First-principles data

According to PBEsol + Landauer transport, bcc W asymmetric Σ27 35.4° (1 -4 1)/(-11 -4 5) grain boundary with interstitial O (site ranked 46 of 88 from the most stable by a learned potential, 0.78 solute atoms per nm²) (remark: the same calculation in r2SCAN missed its lab check on pure metals' clean boundaries; it moved off that site as it relaxed) has an excess specific resistance relative to the clean boundary of 0.074 fΩ m², a RA product of 1.44 fΩ m², a mean electron reflectivity seen from the (1 -4 1) grain of 57.9 %, a mean electron reflectivity seen from the (-11 -4 5) grain of 57.0 % and an area-normalised Landauer conductance, G/A of 0.3993 ×10¹⁵ S/m².
According to r2SCAN meta-GGA, an O atom (bonded to 2 In and 2 Ga; 2.73 Å from the defect) at an O vacancy holding two H (charge 0; as two H on metals; the missing O was bonded to 4 Ga; nearest metals Ga at 1.6 Å, Ga at 2.1 Å, Ga at 2.3 Å, Ga at 2.3 Å and Ga at 3.2 Å) in amorphous In-Ga oxide (In:Ga = 1:2) (remark: not checked against measurements; a learned potential made the glass; with the core hole its sign may differ) has an O 1s BE shift (initial state only) vs. mean O BE of the defect-free film of -0.14 eV and a defect-induced initial-state shift in the O 1s binding energy of the same atom of -0.01 eV.
According to HSE06 on r²SCAN geometries, an In atom (bonded to 6 O at 2.14 to 2.36 Å) in In-Ga-Zn oxide (amorphous, 10:1:1 metal atomic ratio) (defect-free, quenched sample 3) (remark: such values missed their lab check, which had only other elements; a learned potential made the glass) has a C_Q (e²qQ/h) of ¹¹⁵In of -164 MHz.
According to HSE06 hybrid DFT, H at an interstitial site in hafnium orthosilicate (I41/amd) (charge 0, spin 1/2, about C2 symmetry, nucleus: O with 1 Si at 1.64 Å and 2 Hf at 2.14 to 2.21 Å, 2.04 Å from the atom with the most spin, mean of 2 alike) (remark: this charge is never the stable one) has a ¹⁷O HFC principal value A_ii (lowest in magnitude) of -30.8 MHz, a ¹⁷O A-tensor eigenvalue of intermediate magnitude of -31.0 MHz, an oxygen-17 hyperfine interaction tensor eigenvalue farthest from zero of -63.4 MHz and a core-polarization contribution to the ¹⁷O isotropic hyperfine coupling constant of 8.13 MHz.
At the transition-state theory on HSE06-D3(BJ)//r²SCAN+rVV10 level, HfCl4 adsorbed on a full inhibitor layer of aniline (bound by aniline → C6H6N* + H*; 1.4 per nm²) on dried amorphous SiO2 with 1.4 × 10¹⁴ free OH/cm² and strained, exposed surface Si (1.45 nm² cell) (remark: not checked against measurements; one patch of a glass that a learned potential made; the slab has a lower form; with estimated vibrations) shows an Arrhenius parameter E_a of molecular desorption at 250 °C of 1.32 eV, a log10 of the rate constant for non-dissociative desorption in s⁻¹ at 150 °C of 2.3, a log10 of the rate constant for non-dissociative desorption in s⁻¹ at 250 °C of 5.3 and a log10 of the rate constant for non-dissociative desorption in s⁻¹ at 350 °C of 7.3.
According to LDA + Kubo-Greenwood on PBEsol geometries, amorphous Ir65N35 (melt-quenched, atoms at rest) (remark: the same calculation in r2SCAN missed its lab check on glasses; some light atoms bonded to each other; partly a metal with trapped N2 molecules; its elements have begun to separate, so it may depend on the cell's size; not fully relaxed; a learned potential made the glass) has a residual resistivity of 160 μΩ cm.
At the ωB97M-V level, the gas-phase reaction Ni(Me-amd)2 → NiH(Me-amd) + CH3NC(CH3)NCH2 (Me-amd: N,N'-dimethylacetamidinate) (remark: a bond opens before this saddle, over an unknown barrier) shows a modulus of the imaginary harmonic frequency of the transition structure of 254 cm^-1, a stretched C-H bond length in the TS geometry (bond breaking) of 2.036 Å, a stretched Ni-N bond length in the TS geometry (bond breaking) of 3.061 Å and a Ni-H bond length in the transition state (forming bond) of 1.483 Å.
At the PBE0-D3(BJ)/SMD//B3LYP-D4 level, the aqueous cleavage of the Si-N bond of Si(SiH3)(NH2)2-NHSiH3 (a cluster model of silicon-rich nitride) by water (3 further explicit waters, in pure water, associative path) (remark: this method missed its lab check; the change with temperature is unreliable; ωB97M-V's Si-N barriers are far below those from measured etch rates) shows a log10 of the pseudo-first-order Eyring rate constant per bond in s⁻¹ at 80 °C in pure water of 1.5 and a log10 of the pseudo-first-order Eyring rate constant per bond in s⁻¹ at 160 °C in pure water of 2.0.
According to rev-vdW-DF2, the surface reaction Me-amd(ads) + H2O2(ads) → HMe-amd(ads) + OOH(ads) on Cu(111) (HMe-amd: N,N'-dimethylacetamidine, Me-amd: N,N'-dimethylacetamidinate) has a stretched O-H bond length in the TS geometry (bond breaking) of 1.22 Å, a N-H bond length in the transition state (forming bond) of 1.29 Å, a TS imaginary mode frequency with a frozen slab (absolute value) of 649 cm^-1, a net Bader charge on the adsorbate in the activated complex of -0.57 e and a ZPVE correction to the forward barrier height of -0.07 eV.
According to ωB97M-V/C-PCM//B3LYP-D4, the aqueous cleavage of the P-O bond of PO(OH)2-OSi(OH)3 (a cluster model of phosphosilicate glass) by water (helped by H3PO4) (3 further explicit waters, etchant at 1 mol/L, an alternative to the lowest path found, associative path) (remark: this method missed its lab check) has an activation free energy at 25 °C (largest rise from the reactants or any earlier minimum) of 107.1 kJ mol⁻¹.
According to ωB97M-V/C-PCM//B3LYP-D4, the aqueous cleavage of the Si-O bond of Si(CH=CH2)(OH)2-OSiH3 (a cluster model of a low-k film or a silane's monolayer) by water (helped by H3PO4) (3 further explicit waters, etchant at 1 mol/L, associative path) (remark: this method missed its lab check) has an activation free energy at 25 °C (largest rise from the reactants or any earlier minimum) of 95.8 kJ mol⁻¹ and a log10 of the reaction rate per bond in 1/s from the Eyring equation at 25 °C with 1 M etchant of -4.0.
According to r²SCAN+rVV10, the reaction HfCp2Cl2 → C10H9Cl2Hf* + H* (by C-H scission; HfCp2Cl2 = dichlorobis(cyclopentadienyl)hafnium) on clean Ru(0001) (1.01 nm² cell) (remark: not checked against measurements; other bonds change too) has an adsorbed-product state energy with respect to the isolated reactants (with annealing of the surface) of -2.55 eV.
According to RPBE//rev-vdW-DF2, the reaction cyclo[C(CH2CH3)CH2CH2CH2CH]* → cyclo[C(CH2CH3)CH2CH2CHCH]* + H* on Ir(111) (remark: not checked against measurements) has a reaction energy with each species adsorbed separately of -0.20 eV.
At the r2SCAN meta-GGA level, an extra Co atom in porous OSG (SiCOH) with CH3:Si = 2:3 (charge -1, mean over cells' lowest sites) (remark: this method missed its lab check; the glass is a bond-switching model) shows a NN distance around Co of 1.68 Å.
At the B3LYP-D4/C-PCM with no outer waters level, the [Cu(S2O3)(H2O)3]⁻ anion in water (roughly seesaw, singlet, ligand bound by 1 S; ligand, in any protonation state: thiosulfate) shows an O–H bond length for the most positively charged H of 0.971 Å, a zero-point energy of 229.4 kJ mol⁻¹ and a copper coordination number (CN) of 4.
According to scalar-relativistic LDA, an isolated pair of neutral In and La atoms (lowest electronic state found, relative to the separate atoms) (remark: not checked against measurements) has a pair potential V(r) at r = 0.35 Å of 9879.3 eV, a pair potential V(r) at r = 0.4 Å of 6891.2 eV, a pair potential V(r) at r = 0.45 Å of 4931.3 eV, a pair potential V(r) at r = 0.5 Å of 3619.6 eV, a pair potential V(r) at r = 0.6 Å of 1993.1 eV and a pair potential V(r) at r = 0.7 Å of 1172.6 eV.
At the r²SCAN+rVV10 level, the reaction O-H* + SiMe3Cl → O-SiMe3* + HCl (SiMe3Cl = chlorotrimethylsilane) on amorphous HfO2 with 6.7 OH/nm² (1.19 nm² cell) (remark: one patch of a glass that a learned potential made) shows a q_B(reacting O, TS) from Bader charge analysis of -1.34 e, a q_B(reacting H, TS) from Bader charge analysis of 0.59 e, a q_B(reacting Si, TS) from Bader charge analysis of 2.93 e and a q_B(reacting Cl, TS) from Bader charge analysis of -0.77 e.
At the r2SCAN meta-GGA level, an O atom (bonded to 1 Ga and 2 Zn; to 1 Ga and 3 Zn without the defect; 2.84 Å from the defect) at an O vacancy (charge +2; the missing O was bonded to 2 Ga and 2 Zn; nearest metals Zn at 2.4 Å, Ga at 2.4 Å, Zn at 2.5 Å, Ga at 3.0 Å and Zn at 3.1 Å) in In-Ga-Zn oxide (amorphous, 1:3:6 metal atomic ratio) (remark: not checked against measurements; a learned potential made the glass; without the cell's charged background, about 0.2 eV higher per unit of positive charge; with the core hole its sign may differ) shows an O 1s BE shift (initial state only) vs. mean O BE of the defect-free film of 0.58 eV and a defect-induced initial-state shift in the O 1s binding energy of the same atom of 0.59 eV.
At the ωB97M-V/SMD//B3LYP-D4 with 12 explicit outer waters and a learned potential's vibrations level, the aqueous conversion of [In(NH2OH)2(H2O)4]³⁺ (octahedral, singlet, ligand bound by 2 O on N, protonated at amine N ×2) to [In(NH2OH)2(H2O)5]³⁺ (capped octahedral, singlet, ligand bound by 2 O on N, protonated at amine N ×2) (balanced by liquid water; ligand, in any protonation state: hydroxylamine) (remark: not checked against measurements; unsure by about 10 kJ/mol) shows a standard free energy change ΔG° at 25 °C of 26.0 kJ mol⁻¹.
At the HSE06 on r²SCAN geometries level, cleavage on the (110) plane of BN (F-43m) (cut between atomic planes 1.28 Å apart, with B and N outermost on both sides) (remark: not checked against measurements) shows a Griffith work of fracture after relaxation in a 1×1 in-plane cell (both fracture surfaces together) of 6.01 J/m².
At the r2SCAN meta-GGA level, an O atom (bonded to 3 In; 1.80 Å from the defect) at interstitial H (charge +1; as a hydroxyl; nearest metals Zn at 2.3 Å, In at 2.6 Å, In at 2.6 Å, Zn at 2.6 Å and In at 2.9 Å) in amorphous In-Zn oxide (In:Zn = 2:1) (remark: such values missed their lab check; a learned potential made the glass) shows a ¹⁷O quadrupolar coupling constant C_Q of 3.58 MHz and a quadrupole asymmetry parameter η of 0.37.
According to B3LYP-D4/C-PCM with 12 explicit outer waters, [Ge(C4H3O6)(OH)3]2- in aqueous media (trigonal bipyramidal, singlet, ligand bound by 1 alcohol O and 1 carboxyl O, protonated at alcohol O; ligand, in any protonation state: L-tartrate) has a mean bond length from Ge to the ligand's alcohol O of 1.816 Å, an average Ge–O bond distance for coordinated carboxy groups of 2.027 Å, an average Ge–OH bond length of 1.820 Å, a number of hydrogen bonds donated to outer-sphere water molecules of 3 and a count of accepted hydrogen bonds from outer-sphere water of 11.
According to DFT (PBEsol), the band of the antisymmetric Mo-Cl stretch of Cl bonded to Mo (mixed with the skeletal bend at Mo bonded to three Cl and two N; skeletal bend at Si bonded to four N; one mode per cell) at the reacting site after the step N-MoCl4* + NH3 → N-MoCl3(NH2)* + HCl (earlier: MoCl5 binds at N-H and loses Cl as HCl; one surface proton had also moved) on β-Si3N4(0001) with NH2 and NH coverages of 6.0 and 6.0 nm⁻² (1.5 nm² cell) (remark: such values missed their lab check in r2SCAN+rVV10; the product may have lower forms; less sure, as it couples to atoms that were held) has a vibrational frequency in the harmonic approximation of 323 cm^-1.
At the r²SCAN+rVV10 level, polar orthorhombic (Pca21) Hf0.5Zr0.5O2 with Ca on 3.12% of the cation sites and compensating vacancies on 1.56% of the O sites ((111) film at +1% biaxial strain, one quasi-random Zr16Hf15CaO63 cell) shows an average transverse effective charge Z*_T of Ca of 2.53 e, an average transverse effective charge Z*_T of Hf of 5.22 e, an average transverse effective charge Z*_T of Zr of 5.30 e and an average transverse effective charge Z*_T of O of -2.63 e.